Calculated properties

1. NaTlNpF₆ (P3̄1c): DFT (r2SCAN) closest Np–F contact distance 2.17 Å, closest Na–F contact distance 2.31 Å, closest Tl–F contact distance 2.80 Å
2. BiCr(PO₄)₂ (P3̄m1): r2SCAN+U closest P–O contact distance 1.52 Å, closest Cr–O contact distance 1.96 Å, closest Bi–O contact distance 2.50 Å
3. Al₂PuCl₈ (C2/c): r2SCAN+rVV10 closest Al–Cl contact distance 2.09 Å, closest Pu–Cl contact distance 2.88 Å
4. LaCeF₆ (Amm2): r2SCAN+U closest Ce–F contact distance 2.39 Å, closest La–F contact distance 2.39 Å